Calculated properties

[HSE06] RbK5P2 in P3m1, no. 156, ε_biax = +1.5% in the (0001) plane: out-of-plane strain ε⊥ for the (0001) orientation = -0.495 %
[RPA@r2SCAN] Hf3MoIr2 in Cmmm: E_form = -0.75 eV atom⁻¹
[SOGGA] GaB3Sb2As2 in Cm, no. 8: V/N = 17.6 Å³/atom
[PBEsol] Zn5STe4 in R3m, no. 160: single-crystal elastic constant C13 = 31.54 GPa, single-crystal elastic constant C33 = 100.8 GPa, single-crystal elastic constant C44 = 21.89 GPa, isotropic Poisson ratio (VRH) = 0.299, vL (polycrystal) = 3.960 km/s, aggregate shear-wave velocity VS = 2.121 km/s
[vdW-DF2] W3MoN4 in P3m1, no. 156: electronic density of states near the Fermi level (within about 0.2 eV) = 0.619 states/eV per atom
[r2SCAN] LaRhH6 in R-3m, no. 166: bulk modulus = 71 GPa
[PBE0-1/3+SOC] BaRaPb2F8 in P4/mmm, no. 123: V/N = 19.0 Å³/atom
[PBEsol] CdGa2O4 in Imma, no. 74: E_form = -1.60 eV atom⁻¹; vs experiment: CdGa2O4 (Fd-3m): formation enthalpy = -324.1 kcal/mol (298 K)
[PBEsol] Ba2TcH7 in Cm, no. 8 (remark: without LO-TO splitting): top zone-centre optical mode = 1938 1/cm
[GFN1-xTB (tight binding)] In3Al2NAs4 in Imm2, no. 44: V/N = 21.7 Å³/atom
[B3PW91] LiSr2CuO4 in P4/mmm, no. 123: calculated minimum direct band gap = 2.697 eV
[HSE06] BAl4SbAs4 in Imm2, at 6 GPa: calculated minimum direct band gap = 1.740 eV
[PBEsol] Si5C3Ge2 in I-4m2, no. 119, ε_biax = -1.6% in the (001) plane (remark: doubtful): strain energy = 4.401 meV/atom
[PBEsol] Cd3Zn4S6Se in R3m, no. 160: bulk modulus = 67 GPa
[r2SCAN+rVV10] C15 NbCr2 in Fd-3m, no. 227, ε_biax = +1% in the (001) plane: electronic density of states near the Fermi level (within about 0.2 eV) = 0.982 states/eV per atom, strain energy = 1.879 meV/atom, average in-plane stress (tensile positive) = 2.188 GPa
[PBEsol] MgAu2GeS4 in I-4, no. 82 (remark: doubtful: the gap is so narrow that the bands may be inverted): mh* (harmonic average over directions) = 0.166 m_e
[PBEsol] Ti2MnFePt4 in Cmmm, no. 65: electronic density of states near the Fermi level (within about 0.4 eV) = 0.727 states/eV per atom, near-EF spin polarization = -34.59 %, Hill-averaged shear modulus GH = 111.3 GPa, polycrystalline Young's modulus (Hill) = 286.1 GPa, max. Γ phonon freq. (computed cell) = 270.7 1/cm, maximum local spin moment = 3.192 μB
[DD-PBE0] RbSc2Cl7 in Cmmm, no. 65, under biaxial strain of +3% in the (001) plane, other dimensions fixed: calculated energy band gap = 5.05 eV
[HSE06] YCu4Zn2 in I4/mmm, no. 139, under biaxial strain of +2.25% in the (001) plane, other dimensions fixed: electronic density of states near the Fermi level (within about 0.2 eV) = 0.403 states/eV per atom, strain energy = 10.56 meV/atom, average in-plane stress (tensile positive) = 4.599 GPa
[PBEsol] Au3AgCu2 in P4/mmm: V/N = 15.1 Å³/atom
[HSE06] TaVGe in P4/nmm, no. 129 (remark: doubtful: it includes the strain energy of another functional's geometry): E_form = -0.53 eV atom⁻¹
[PBEsol] Na2MgHgF6 in R3, no. 146, under uniaxial strain of +0.5% in the [1-100] direction: calculated energy band gap = 2.96 eV
[r2SCAN] V2CN in P-6m2, no. 187: E_form = -0.88 eV atom⁻¹
[PET-OMat-S (machine-learned potential)] RuAl7 in Fmmm, no. 69 (remark: without LO-TO splitting): top zone-centre optical mode = 353 1/cm
[TASK] CuMn2InS4 in I-42m, no. 121: maximum local spin moment = 4.388 μB
[r2SCAN] HfMn3P2 in I4mm, no. 107: frequency of the lowest Γ-point optical mode (negative values denote imaginary frequencies) = 121.7 1/cm
[rVV10] PoSe2 in C2/m, no. 12 (remark: without LO-TO splitting): top zone-centre optical mode = 156 1/cm
[r2SCAN0] Rb2HfIBr5 in I4mm, no. 107, [110], [001] shear strain component = +0.75%: calculated minimum direct band gap = 4.729 eV
[HSE06] Cs2SnCl4IBr in I4mm, no. 107: max. Γ phonon freq. (computed cell) = 287.4 1/cm, mixing energy relative to Cs2SnCl4Br2 and Cs2SnCl4I2 in the I4/mmm structure = 1.974 meV/atom
[HSE06] FeIr3 in P4/mmm, no. 123, ε_biax = +2.25% in the (001) plane: V/N = 14.1 Å³/atom
[r2SCAN] FrLuTe2 in P63/mmc: V/N = 39.2 Å³/atom
[r2SCAN] RbReCl6 in R-3, no. 148, ε_biax = -1% in the (10-10) plane: net magnetization = 0.25 Bohr magnetons per atom